| Crystal | Symmetry | Case | Theory | Remark | ω_max(Γ) [cm^-1] | observed |
|---|---|---|---|---|---|---|
| CoTiPr2O6 | Fm-3m, No. 225 | - | SevenNet-l3i5 (machine-learned potential) | without LO-TO splitting | 777 | - |
| Sn4Ag | P-6m2, No. 187 | - | SevenNet-l3i5 (machine-learned potential) | without LO-TO splitting | 118 | - |
| NbLaSr2O6 | Pmm2, No. 25 | - | MACE-MPA-0 (machine-learned potential) | without LO-TO splitting | 711 | - |
| PbBr2 | - | 2D sheet | PBEsol | without LO-TO splitting | 142 | - |
| SnZrSrBaO6 | Pmmm, No. 47 | - | rVV10+U | without LO-TO splitting | 751 | - |
| ZnSnTe2 | P-6m2, No. 187 | - | rVV10 | without LO-TO splitting | 205 | - |
| BN | - | 2D sheet, +2.4% uniaxial strain along a shortest lattice vector, other dimensions held | LDA | without LO-TO splitting | 1341 | - |
| CoCuAl2 | Fm-3m | - | PBE | without LO-TO splitting | 316 | - |
| TiSiO4 | Cmmm, No. 65 | +1% biaxial strain in the (010) plane | rigid-ion Morse (force field) | without LO-TO splitting | 938 | - |
| L12 Cu3Pd | Pm-3m, No. 221 | +2% biaxial strain in the (001) plane, other dimensions held | PET-OMat-S (machine-learned potential) | without LO-TO splitting | 214 | - |
| Ge | Ia-3, No. 206 | - | PBE | without LO-TO splitting | 227 | Ge (diamond, Fd-3m): highest zone-centre phonon = 300.7 cm⁻¹ (single crystal, 298 K, Raman scattering) |
| HfCdCu2O4 | C2/m, No. 12 | - | MACE-MPA-0 (machine-learned potential) | without LO-TO splitting | 701 | - |
| RuBi2ScO6 | R3, No. 146 | - | SevenNet-l3i5 (machine-learned potential) | without LO-TO splitting | 621 | - |
| AgSc | P4/nmm, No. 129 | - | PBEsol | without LO-TO splitting | 210 | - |
| Mg2InGaAl2O8 | Pm | - | MACE-MPA-0 (machine-learned potential) | without LO-TO splitting | 661 | - |
| rock-salt VC | Fm-3m, No. 225 | - | PBE | without LO-TO splitting | 544 | - |
| TiCdCu2S4 | I-42m, No. 121 | -1.5% biaxial strain in the (110) plane | PET-MAD-S 1.6 (machine-learned potential) | without LO-TO splitting | 405 | - |
| AlInPAs | R3m, No. 160 | - | PBE | without LO-TO splitting | 365 | - |
| AlPtRhFe | Pmmm, No. 47 | - | PET-OMat-S (machine-learned potential) | without LO-TO splitting | 276 | - |
| In3BN4 | P3m1, No. 156 | - | PBEsol | without LO-TO splitting | 1153 | - |
| InBN2 | Amm2 | - | rev-vdW-DF2 | without LO-TO splitting | 1312 | - |
| BaZnC2O6 | R-3m | - | PBEsol+D3(BJ) | without LO-TO splitting | 1434 | - |
| Al4SbPAs2 | Pm | +0.75% uniaxial strain along [001] | PET-MAD-S 1.6 (machine-learned potential) | without LO-TO splitting | 394 | - |
| NiCoFe2 | P-6m2, No. 187 | - | MEAM (force field) | without LO-TO splitting | 297 | - |
| La2SSe2 | P-6m2, No. 187 | -0.5% biaxial strain in the (10-10) plane | PBE | without LO-TO splitting | 304 | - |
| hexagonal NiTe | - | +1% biaxial strain in the (0001) plane, other dimensions held | r2SCAN | without LO-TO splitting | 188 | - |
| In2AsP | P-4m2 | +1.2% biaxial strain in the (001) plane | PET-OMAD-S (machine-learned potential) | without LO-TO splitting | 293 | - |
| CoRhRuTa | Pmmm, No. 47 | +3% uniaxial strain along [010] | PET-OMat-S (machine-learned potential) | without LO-TO splitting | 217 | - |
| Na4H3F | P4/mmm, No. 123 | +1.5% shear strain between [110] and [001] | BLYP+D3(BJ) | without LO-TO splitting | 1009 | - |
| Bi5Sb3 | R3m, No. 160 | - | r2SCAN+rVV10 | without LO-TO splitting | 134 | - |
| CdI2 | - | 2D sheet, +3% biaxial strain in its plane | PBEsol+D3 | without LO-TO splitting | 151 | - |
| GeSSe | P3m1, No. 156 | - | rev-vdW-DF2 | without LO-TO splitting | 331 | - |